DFT results

Within hybrid DFT (HSE06), an interstitial iron atom in Si (charge 0, spin 1, about Td symmetry, nucleus: Si with 4 Si at 2.34 to 2.38 Å and 1 Fe at 2.40 Å, 2.4 Å from the atom with the most spin, mean of 4 alike) is found to have a ∫(ρ↑ − ρ↓) dV over the atom's Voronoi cell of 0.016 electrons, an integrated p spin density inside the atomic PAW sphere of 0.017 electrons and a d-projected spin magnetization within the atom's PAW sphere of -0.006 electrons.